vdW-DF2 predicts that SiCl4 adsorbed on Ir(111)-(2×2)-O with 0.25 ML O in fcc hollows (undissociated, 0.98 molecules/nm²) (remark: not checked against measurements; at best metastable, as a reacted form is lower in r2SCAN+rVV10) has an E_ads (negative for stable adsorption) of -0.46 eV.
r2SCAN+rVV10 predicts that a freestanding (101)-oriented Hf0.5Zr0.5O2 thin film 6 cation layers thick, cut from the ferroelectric orthorhombic Pca2_1 phase (polarization along c, alternating Hf and Zr planes, 1 F⁻ adsorbed on the positive surface and as many O replaced by F on the negative surface per 37 Å² cell) (remark: not checked against measurements) has a mean bond length of F bound to 1 cation (at the polarization's negative face) of 1.91 Å, a mean Bader charge of F bound to 1 cation (at the polarization's negative face) of -0.71 e, a mean bond distance from O to its 3 nearest-neighbor cations at the surface the polarization points away from of 2.12 Å and a mean net atomic charge from Bader analysis for oxygen bonded to 3 cations on the face at the negative end of the polarisation of -1.31 e.
DD-r2SCAN predicts that carbon on the nitrogen site in beta-N4Si3 (N site, CN = 3 (Si), d_avg = 1.74 Å, M = 1 μB (q = 0), 0 μB (q = -1), metastable at q = 0) (remark: such values missed their lab check) has a vertical emission energy for radiative capture of an electron by the defect in charge state 0 of 3.48 eV, a vertical photoionization energy for electron emission from charge state -1 of 5.16 eV, a vertical photoluminescence energy for hole capture at charge -1 of 1.79 eV and a vertical photoionisation energy for hole release from charge state 0 of 3.47 eV.
r2SCAN+rVV10 predicts that the etch step (*O)3Si(OH) + H2O(g) → (*O)2Si(OH)2 + *OH (H2O breaking the Si-O back bond) on amorphous SiO2 with a surface OH concentration of 4.1 × 10¹⁴ cm⁻² (initial d(Si–O) = 1.60, 1.63, 1.64, 1.64 Å at one Si site, 1.45 nm² supercell) (remark: one patch of a glass that a learned potential made; one site of one small amorphous model; the surface is metastable, as it has a lower form) has a qTS(Si) of the reacting atom (Bader) of 3.32 e and a qTS(H) of the reacting atom (Bader) of 0.65 e.
transition-state theory on r2SCAN+rVV10 gives one Ne atom in sp²-bonded a-BN (at the migration bottleneck of one glass model, inside a ring with 7 B and 7 N members, centred 1.63 Å from the nearest atom before gas insertion, tightest contact 2.33 Å from guest Ne to host N) (remark: not checked against measurements; the glass is a bond-switching model; bonds of the glass change; uncertain by an order of magnitude or more; a real film may be far more permeable) a cell-specific log10 permeability (mol/(m s Pa), dilute gas, T = 25 °C) of -40.8, a cell-specific log10 permeability (mol/(m s Pa), dilute gas, T = 200 °C) of -30.9 and a cell-specific log10 permeability (mol/(m s Pa), dilute gas, T = 400 °C) of -25.9.
r2SCAN+rVV10 predicts that a vacuum-separated HfO2 (010) slab containing 6 cation planes and constructed from the antipolar orthorhombic structure (space group Pbca) (orientation referred to a 10.0 Å × 5.2 Å × 5.0 Å cell, in-plane strain εxx = εyy = +1.5%, uncovered faces) (remark: not checked against measurements) has a magnitude of the in-plane relative cation–anion displacement in the middle of the slab of 0.053 Å and an absolute value of the out-of-plane polar displacement u_OOP (cations relative to anions, slab centre) of 0.000 Å.
HSE06 (partly with r2SCAN force constants) + T-matrix and Boltzmann transport gives carbon on a lattice site in Si (charge q = 0, n_def = 1×10²⁰ cm⁻³) (remark: the same calculation in r2SCAN missed its lab check) a ⟨τph-def⁻¹⟩ at 1 THz (IFC perturbation only) of 0.014 ns⁻¹, a ⟨τph-def⁻¹⟩ at 1.5 THz (IFC perturbation only) of 0.080 ns⁻¹, a ⟨τph-def⁻¹⟩ at 2 THz (IFC perturbation only) of 0.31 ns⁻¹, a ⟨τph-def⁻¹⟩ at 3 THz (IFC perturbation only) of 3.2 ns⁻¹, a ⟨τph-def⁻¹⟩ at 4 THz (IFC perturbation only) of 27 ns⁻¹ and a ⟨τph-def⁻¹⟩ at 6 THz (IFC perturbation only) of 100 ns⁻¹.
RPBE on rescaled r2SCAN geometries gives a freestanding 0.46-nm-thick (110)-oriented thin film of orthorhombic Si2Ti (Cmcm) (8-layer slab, Si-terminated on both sides, outermost Si–Si interlayer spacing 0.40 Å before relaxation, transport along [001] at 300 K) (remark: not checked against measurements) a ballistic-limit G/W of 4.29 G₀/nm, an area-normalized ballistic conductance of 0.723 ×10¹⁵ S/m², a ratio of ballistic conductance per cross-sectional area to that of the bulk of 1.98 and a conductivity normalised by its bulk value at the same constant τ of 1.46.
PBEsol predicts that wurtzite-structure Al0.67Sc0.33N with 8.33% of its cation sites occupied by La (stress-free, Al28Sc16La4N48 SQS supercell, one configuration) (remark: the same calculation in r2SCAN+rVV10 missed its lab check) has a high-frequency relative permittivity ε∞ perpendicular to c of 5.98 and an optical dielectric constant along the c-axis of 6.15.
ωB97M-V/C-PCM//B3LYP-D4 gives Si–N bond cleavage by HF together with H3O⁺ in the silicon nitride cluster model Si(NH2)3-NHSi(NH2)3 in aqueous solution (with 3 extra water molecules treated explicitly, 1 mol L⁻¹ preassembled etchant, via an associative pathway) (remark: this method missed its lab check; in ωB97M-V/SMD it lies below a neighboring minimum, so is no barrier from that side) a Gibbs energy of the sixth transition state relative to the separated reactants (H transfer, 25 °C) of -125.1 kJ/mol.
LAK on r2SCAN geometries predicts that an O atom (bonded to 3 In; to 3 In and 1 Zn without the defect; 3.32 Å from the defect) at an O vacancy holding one H (charge -1; as H on metal; the missing O was bonded to 3 In and 1 Zn; nearest metals Zn at 1.8 Å, In at 2.2 Å, In at 2.7 Å, In at 2.8 Å and In at 3.4 Å) in amorphous mixed oxide of indium, gallium and zinc in the atomic proportions 2:1:1 (remark: such values missed their lab check; a learned potential made the glass; it may ionize in a larger cell; metals trap two of the electrons, and in HSE06 such forms are almost never as stable as charge +1) has a ¹⁷O QCC (C_Q) of 4.61 MHz.
r2SCAN+rVV10//rev-vdW-DF2 predicts that NO adsorbed on Mo(110) with an O precoverage of 10.7 nm⁻² (periodic surface cell of 1.12 square nanometres) (remark: the same calculation in rev-vdW-DF2 missed its lab check on clean surfaces; the layer rearranges into a higher form than its reference, and a lower one may exist; the layer has a lower arrangement that the search missed) has an adsorption energy (negative values indicate binding) of -3.25 eV and a ΔΔE_ads vs. clean surface (positive = weaker binding) of 0.71 eV.
r2SCAN+rVV10//rev-vdW-DF2 gives Ru(cyclo[CCH2CH2CHCHCH2CH2CH])* on Ru(0001) (remark: the same calculation in rev-vdW-DF2 missed its lab check) a ΔEf (vs. Ru(s), CH4(g), H2(g)) of 8.17 eV.
r²SCAN predicts that an In atom (with a share of the trapped electrons; neighbours O at 2.11, 2.15 and 2.17 Å; nearest metal Ga at 2.61 Å; 3.44 Å from the defect) at an O vacancy holding one H (charge -1; as H on metal; the missing O was bonded to 2 Ga and 1 Zn; nearest metals Ga at 1.7 Å, Ga at 1.8 Å, Zn at 3.1 Å, Zn at 3.3 Å and In at 3.4 Å) in InGaZnO4 (amorphous, low density, 5.24 g/cm³) (remark: a learned potential made the glass; metals trap two of the electrons, and in HSE06 such forms are almost never as stable as charge +1) has a Δns in the atomic sphere relative to the same atom without the defect of 0.12.
PBEsol gives tetragonal P42/nmc ZrO2 with Ti substituting 3.12% of the cations (stress-free, Zr31TiO64 SQS supercell, one configuration) (remark: the same calculation in r2SCAN+rVV10 missed its lab check) an energy difference from the polar Pca2_1 phase, E − E(Pca2_1) of 21.2 meV per formula unit.
PBE0-D3(BJ)//ωB97X-D3(BJ) predicts that the gas-phase dissociation AlMe2(NH2) → AlMe(NH2) + CH3 (remark: not checked against measurements) has a bond strength (BDE, 0 K) of 3.43 eV.
ωB97M-V//ωB97X-D3(BJ) gives the dipolar dissociation (DD) channel e⁻ + TaCl2Br2 → Br⁻ + [TaCl2Br]⁺ + e⁻ (gas phase) (remark: not checked against measurements) a minimum energy thermochemically required for the reaction at 0 K of 7.93 eV.
ωB97X-D3(BJ) gives the transition state of the gas-phase reaction Ru(chd)(CO)2 + Si(OH)2(OSiH3)2 → RuH(OSi(OH)(OSiH3)2)(chd)(CO)2 (singlet path; second reactant: a molecular model of a geminal silanol; surface modeled: silica; chd: 1,3-cyclohexadiene) an imaginary frequency magnitude of 1195 cm⁻¹ and a Hirshfeld fragment charge (first reactant) of 0.30 e.
LDA predicts that tetragonal P42/nmc HfO2 with Ti substituting 9.38% of the cations (stress-free, Hf29Ti3O64 SQS supercell, one configuration) (remark: not checked against measurements; the tetragonal cell is distorted, and is tetragonal only on average; the cell is held, and may deform if free) has a direction-averaged optical permittivity of 5.32.
r2SCAN+rVV10 predicts that a single Nb adatom on freestanding graphene with a divacancy passivated by 4 H atoms, one per edge atom (remark: this method missed its lab check; a lower state that displaces an atom of the sheet isn't counted) has an adsorption energy at the most stable site, relative to the isolated atom (positive = bound) of 2.96 eV, a formation energy at the most stable site, referenced to bulk Nb of 3.80 eV and a relative energy of the deepest site (zero: adatom on pristine sheet) of -1.72 eV.
r2SCAN-D4//ωB97X-D3(BJ) gives gaseous WF(NH2) (name: amidofluorotungsten) (remark: not checked against measurements; a ground state's spin is unsure) a VIE of 7.18 eV, an adiabatic ionisation energy of 7.03 eV, an electron affinity (vertical) of 0.34 eV and an AEA of 0.88 eV.
transition-state theory on r2SCAN+rVV10 gives the reaction C4H10O3P* → C4H10O2P* + O* at a full inhibitor layer of butylphosphonic acid (bound by BuPO3H2 → PC4H10O3* + ½ H2; 5.4 per nm²) on bare (111) face of copper (1.48 nm² periodic slab model) (remark: this method missed its lab check on layers' densities and losses; faster ways of decomposing weren't searched; other bonds change too; the product can fall back, so it assumes a further step that takes 1 s; the products may lie far above their lowest places) a log10 of the site-normalized net reaction rate in s⁻¹ at 150 °C, with competing channels neglected of -24.3, a log10 of the site-normalized net reaction rate in s⁻¹ at 250 °C, with competing channels neglected of -19.6, a log10 of the site-normalized net reaction rate in s⁻¹ at 350 °C, with competing channels neglected of -16.5 and a log10 of the site-normalized net reaction rate in s⁻¹ at 450 °C, with competing channels neglected of -14.2.
r2SCAN+rVV10 predicts that PH3 on clean GaAs(110) (undissociated, 0.74 molecules/nm²) has a shortest P-Ga bond length between adsorbate and surface of 2.48 Å and a largest P-H bond length change upon adsorption of -0.012 Å.
LAK on r2SCAN geometries gives an O atom (bonded to 4 In at 2.09 to 2.31 Å) (the lower in coupling of 2 such) in non-crystalline In-Ga oxide of metal composition In:Ga = 3:1 (defect-free, melt-quenched sample 1) (remark: such values missed their lab check; a learned potential made the glass) a ¹⁷O QCC (C_Q) of 2.03 MHz.